- CaGaP (P4/nmm): GGA-PBEsol lowest ω_opt(Γ) (< 0 if imaginary) 23.09 cm^-1
- zinc-blende CdSe, -3% biaxial strain in the (110) plane: BLYP lowest ω_opt(Γ) (< 0 if imaginary) 149.8 cm^-1
- InGaAl2N4 (No. 82), +1.5% biaxial strain in the (001) plane: CHGNet 0.3.0 (machine-learned potential) lowest ω_opt(Γ) (< 0 if imaginary) 157.1 cm^-1
- Cd4SSe3 (R3m), -2% biaxial strain in the (0001) plane: Stillinger-Weber (force field) lowest ω_opt(Γ) (< 0 if imaginary) 51.75 cm^-1
- BaSi2 (P6/mmm): r²SCAN lowest ω_opt(Γ) (< 0 if imaginary) -90.75 cm^-1
- A15 W, -0.5% uniaxial strain along [110]: MACE-MPA-0 (machine-learned potential) lowest ω_opt(Γ) (< 0 if imaginary) 71.63 cm^-1
- CdAl2S4 (No. 166): vdW-DF3-opt2 lowest ω_opt(Γ) (< 0 if imaginary) 44.94 cm^-1
- CdAlGaSe3Te (No. 1), +3% biaxial strain in the (100) plane: GGA-PBEsol lowest ω_opt(Γ) (< 0 if imaginary) 56.27 cm^-1, relative permittivity εr (electronic contribution, averaged over directions) 7.565, static refractive index n(0) averaged over directions 2.750
- TiNbSe4 (P2/m): HSE06+D3(BJ) lowest ω_opt(Γ) (< 0 if imaginary) 123.6 cm^-1
- Si5Ge3Sn2 (No. 160), at 2 GPa: r²SCAN lowest ω_opt(Γ) (< 0 if imaginary) 41.47 cm^-1
- Ga3Al2PAs4 (No. 160): PET-MAD-S 1.6 (machine-learned potential) lowest ω_opt(Γ) (< 0 if imaginary) 46.69 cm^-1
- LaNiZnGe2 (No. 119): GGA-PBEsol lowest ω_opt(Γ) (< 0 if imaginary) 43.46 cm^-1, phonon resistivity ρph perpendicular to c at T = 300 K 22.30 μΩ-cm, phonon-limited resistivity along the c axis at 300 K 29.30 μΩ-cm, electron-phonon coupling constant λ 0.301, electron mean free path at 300 K 8.921 nm
- tetradymite-type Hf2PTe2 (R-3m): optB88-vdW lowest ω_opt(Γ) (< 0 if imaginary) 57.77 cm^-1
- Ag3VS3Se (No. 160): r²SCAN lowest ω_opt(Γ) (< 0 if imaginary) 35.73 cm^-1
- Zn2CdHgS3Se (No. 38), +2.25% biaxial strain in the (100) plane, other dimensions held: PET-OMat-S (machine-learned potential) lowest ω_opt(Γ) (< 0 if imaginary) 31.39 cm^-1
- LiSeSbS (Pm), on the lattice of LiSeAsS: vdW-DF2 lowest ω_opt(Γ) (< 0 if imaginary) 89.37 cm^-1
- AlGeTe3 (P-31m): rev-vdW-DF2 lowest ω_opt(Γ) (< 0 if imaginary) 52.08 cm^-1
- Ba3SnO4 (I4/mmm): HSE lowest ω_opt(Γ) (< 0 if imaginary) -424.9 cm^-1
- VTe2 (No. 186): HSE06+D3(BJ) (remark: doubtful) lowest ω_opt(Γ) (< 0 if imaginary) -104.9 cm^-1
- Sb2Se2Te (No. 166), -2% uniaxial strain along [11-20]: rVV10 lowest ω_opt(Γ) (< 0 if imaginary) 39.84 cm^-1
- V2AlC MAX phase (P63/mmc), -2% uniaxial strain along [11-20]: GGA-PBEsol lowest ω_opt(Γ) (< 0 if imaginary) 110.5 cm^-1
- Ge3Si5C8 (No. 156): r²SCAN lowest ω_opt(Γ) (< 0 if imaginary) 88.96 cm^-1, mean κ_lat (T = 300 K) 184.1 W/(m K), phonon thermal conductivity perpendicular to the c-axis at 300 K 228.4 W/(m K), κl,avg (300 K, no isotope scattering) 256.9 W/(m K)
- LaSb2O4Br (No. 123): vdW-DF-cx lowest ω_opt(Γ) (< 0 if imaginary) 66.26 cm^-1
- Ba2OsBiO6 (No. 148), at 6 GPa: r²SCAN (remark: not the ground state) lowest ω_opt(Γ) (< 0 if imaginary) 42.76 cm^-1